We ran r²SCAN+rVV10 on rescaled rev-vdW-DF2 geometries on Si-terminated hexagonal MoSi2(10-11) with I in place of one Si atom 4.5 Å below the surface (remark: the same calculation in rev-vdW-DF2 missed its lab check on pure metals) and found that its E_sub (I from HI(g) − ½H2(g), Si to Si(s)) is 4.75 eV. When Ga_Ti in a-TiSi (mean value over the sites sampled) is calculated with RPBE on r²SCAN geometries (remark: not checked against measurements; a learned potential made the glass), the E_f of the substitutional defect relative to bulk Ga and bulk Ti is 1.27 eV. We ran rev-vdW-DF2 on Sc in place of one Rh atom 2.2 Å below the stepped Rh(211) surface (remark: this method missed its lab check on pure metals) and found that its substitution energy of Sc for Rh relative to bulk Sc and bulk Rh is -2.42 eV and its ΔE_seg (this site minus the equivalent site at 4.5 Å depth) is -0.53 eV. We ran RPBE on rescaled rev-vdW-DF2 geometries on Co/Si-terminated CoSi2(110) with one Si atom 1.9 Å below the surface replaced by H (remark: the same calculation in rev-vdW-DF2 missed its lab check on pure metals) and found that its ΔE_sub for H replacing Si, gas-phase ½ H2 and solid Si references is 1.73 eV and its ΔE_seg (this site minus the equivalent site at 3.8 Å depth) is -0.27 eV. We ran r²SCAN+rVV10 on rescaled rev-vdW-DF2 geometries on palladium incorporated at one Si lattice site 3.1 Å beneath the PtSi(011) surface (Si-terminated) (c > a > b cell setting) (remark: the same calculation in rev-vdW-DF2 missed its lab check on pure metals) and found that its substitution energy of Pd for Si relative to bulk Pd and bulk Si is 1.07 eV and its ΔE_seg (this site minus the equivalent site at 5.1 Å depth) is 0.11 eV. When Ni/Si-terminated NiSi(010) with one Si atom 5.0 Å below the surface replaced by Sc (c > a > b cell setting) is calculated with rev-vdW-DF2 (remark: this method missed its lab check on pure metals), the substitution energy of Sc for Si relative to bulk Sc and bulk Si is 0.29 eV. We ran RPBE on rescaled rev-vdW-DF2 geometries on Pt in place of one Ti atom 0.2 Å below the TiN(100) surface (remark: the same calculation in rev-vdW-DF2 missed its lab check on pure metals) and found that its substitution energy of Pt for Ti relative to bulk Pt and bulk Ti is 5.07 eV and its ΔE_seg (this site minus the equivalent site at 4.2 Å depth) is -2.07 eV. We ran RPBE on rescaled rev-vdW-DF2 geometries on one Nb atom replacing one Al atom 4.7 Å under the Al-terminated (001) face of theta-phase CuAl2 (remark: the same calculation in rev-vdW-DF2 missed its lab check on pure metals) and found that its substitution energy of Nb for Al relative to bulk Nb and bulk Al is 0.21 eV.